Simulation summary

| formula | space group | system | method | calculated bandgap [eV] |
|---|---|---|---|---|
| Sc₂CSe | #160 | (112̄0) slab, 11.4 Å thin film | PBE0 | 2.53 |
| Te₅Se | #3 | - | PBE | 0.26 |